Relaxed structures from a DFT study of the gas-phase protolysis WH3F3 + H2 → WH4F2 + HF

They can include metastable forms and fragments. Learned potentials proposed many of the starting structures.

The products' complex (3 F, 5 H and 1 W atoms, singlet), relaxed in ωB97X-D3(BJ):
9
pbc="F F F"
W -0.106 -0.357 -0.534
F -0.735 -1.374 -1.895
F -1.627 -0.076 0.692
F 0.461 1.047 1.494
H 1.083 0.615 -1.223
H 0.314 -1.229 0.828
H 1.512 -0.79 -0.37
H -0.448 1.272 -0.689
H -0.453 0.892 1.696

The products' complex (3 F, 5 H and 1 W atoms, singlet), relaxed in ωB97X-V:
9
pbc="F F F"
W -0.105 -0.348 -0.521
F -0.725 -1.365 -1.884
F -1.629 -0.069 0.705
F 0.467 1.014 1.438
H 1.082 0.627 -1.206
H 0.305 -1.235 0.837
H 1.512 -0.779 -0.353
H -0.462 1.277 -0.69
H -0.445 0.877 1.674
